Computed values

Compound  System  Theory  Remark  Result
Ar at the hcp Ru Σ7 (213̄0)[0001] symmetric tilt GB  substituting for Ru 0.6 Å from the boundary plane, one solute atom per 0.61 nm²  r2SCAN  this method missed its lab check  solute binding energy relative to a substitutional site in bulk Ru, negative if bound -1.98 eV
Pt at the coincidence interface of Ru(0001) with β-Si3N4(0001)  substituting on the most compressed Ru site, one solute atom per 1.58 nm², matched at 25:3 surface cells, rotated by 30°, Si3N4 strained by 2.6% and 2.6%  r2SCAN  not checked against measurements; an idealized interface, with no sites tried inside the Si3N4  solute binding energy relative to a substitutional site in bulk Ru, negative if bound 0.11 eV
Pd-segregated Ru(0001)/α-quartz SiO₂(0001) coincidence interface, O-terminated  one solute atom per 0.82 nm², matched at 13:4 surface cells, rotated by 13.9°, SiO2 strained by -0.9% and -0.9%  r2SCAN  not checked against measurements; an idealized interface, with no sites tried inside the SiO2  segregation energy at the most stable site, relative to a substitutional site in bulk Ru (negative = favorable segregation) -0.82 eV